DFT results

With DFT-r2SCAN, we obtain for Y4Au3Si [Pmm2] an incompressibility of 88 GPa. Calculations on Ca3Cs2O16S4 [P2_1/c] with DFT-r2SCAN yield an incompressibility of 33 GPa. Calculations on GePd2SiSr [P4/nmm] with DFT-r2SCAN yield an incompressibility of 101 GPa. With DFT-r2SCAN, we obtain for Al2FeIr [I4/mmm] an incompressibility of 199 GPa. Calculations on CoHf3N [Cmcm] with DFT-r2SCAN yield an incompressibility of 180 GPa. With DFT-r2SCAN, we obtain for LaRh2P2 [P4/nmm] an incompressibility of 162 GPa. Calculations on Ir4NbRh [Cmmm] with DFT-r2SCAN yield an incompressibility of 330 GPa. Calculations on CaMgPtIn [Amm2] with DFT-r2SCAN yield an incompressibility of 64 GPa. Calculations on CSb2Sc4 [I4/mmm] with DFT-r2SCAN yield an incompressibility of 84 GPa. Calculations on AsCuO4Pb [P-1] with DFT-r2SCAN yield an incompressibility of 32 GPa. Calculations on BEu2IN2 [P2_1/m] with DFT-r2SCAN yield an incompressibility of 38 GPa. Calculations on Ti3RuSe6 [R-3] with DFT-r2SCAN yield an incompressibility of 68 GPa.